[RPBE on rescaled rev-vdW-DF2 geometries] subsurface interstitial C under the Ru(10-10) surface, 1.4 C atoms/nm², most stable site up to 2.15 Å deep (remark: the same calculation in rev-vdW-DF2 missed its lab check on pure metals): E_abs(C) relative to gas-phase CH4 minus 2 H2 (negative = energetically favorable) = 2.51 eV, energy with respect to surface-adsorbed C = 0.74 eV